{"formula": "a single Ru adatom on Cu(100) with Sn in a quarter of its top layer", "xc": "RPBE", "remark": "the same calculation in r2SCAN+rVV10 missed its lab check on metal adatoms; a lower site may have been missed; the adatom is metastable, as it's lower once it enters or rearranges the surface; the adatom is partly embedded, or the surface buckles under it; the added element's arrangement is assumed", "adatom binding energy relative to the free atom (negative = bound) [eV]": -3.136}
{"formula": "amorphous In-Ga-Zn oxide (In:Ga:Zn = 5:1:6)", "case": "Zn atom (neighbours O at 1.95, 1.98 and 1.99 Å; H at 1.74 Å; nearest metal Zn at 2.75 Å; 1.74 Å from the defect) at an O vacancy holding one H (charge +1; as H on metal; the missing O was bonded to 3 In and 1 Zn; nearest metals Zn at 2.0 Å, In at 2.3 Å, In at 2.4 Å, In at 2.8 Å and In at 2.8 Å)", "xc": "HSE06 ΔSCF on r2SCAN geometries", "remark": "not checked against measurements; a learned potential made the glass; without the cell's charged background, about 0.2 eV higher per unit of positive charge", "Zn 2p core-level binding energy shift relative to the Zn average in the defect-free film [eV]": 0.42}
{"formula": "TaCl* decomposition into Ta* and Cl* on the Al-terminated (110) surface of Al3Ta precovered with 2.9 I atoms per nm²", "case": "1.4 nm² surface supercell", "xc": "optB88-vdW//rev-vdW-DF2", "remark": "the same calculation in rev-vdW-DF2 missed its lab check on clean surfaces' barriers", "ΔETS relative to the clean surface (gas-phase reference for both) [eV]": -0.97}
{"formula": "amorphous In-Ga oxide (In:Ga = 1:1)", "case": "O atom (bonded to 2 In and 1 Ga; 3.08 Å from the defect) at an O vacancy holding two H (charge 0; as two H on metals; the missing O was bonded to 2 In and 2 Ga; nearest metals Ga at 2.2 Å, Ga at 2.2 Å, In at 2.3 Å, In at 2.8 Å and In at 3.4 Å)", "xc": "LAK on r2SCAN geometries", "remark": "such values missed their lab check; a learned potential made the glass", "¹⁷O quadrupole coupling constant (C_Q) [MHz]": 5.45}